Within r2SCAN+rVV10, the reaction Co(C5H5)(CO)* → Co(C5H5)* + CO* (further dissociation; following CoCp(CO)2 → Co(C5H5)(CO)* + CO*; the grafted Co is bonded to three Mo of the surface) on bare Mo(110) (1.12 nm² cell) is found to have a transition-state interatomic distance of the Co–C bond broken in the reaction of 2.62 angstrom and a lower bound on the TS imaginary frequency of 117 cm⁻¹.